Compound & System & Theory & Remark & Result \\
\hline
amorphous mixed oxide of indium, gallium and zinc in the atomic proportions 3:2:1 & O atom (bonded to 2 In and 1 Ga; 3.39 Å from the defect) at an O vacancy (charge 0; the missing O was bonded to 1 In and 2 Ga; nearest metals Ga at 1.5 Å, In at 1.9 Å, Ga at 2.2 Å, Ga at 3.4 Å and Ga at 3.5 Å) & HSE06 on r²SCAN geometries & such values missed their lab check; a learned potential made the glass & ¹⁷O NMR quadrupolar coupling parameter C_Q 6.24 MHz \\
alpha-Al2O3 & platinum interstitial defect, charge +1, spin 1/2, about C1 symmetry, nucleus: Pt with 5 O at 2.02 to 2.31 Å and 1 Al at 2.19 Å, part of the defect and with the most spin & hybrid DFT (HSE06) & - & net unpaired spin inside the atomic Voronoi polyhedron 0.666 electrons; s-orbital spin population in the atom's PAW sphere -0.007 electrons; PAW-sphere p spin population of the atom 0.004 electrons; atomic d spin population ρ_d (PAW sphere) 0.668 electrons \\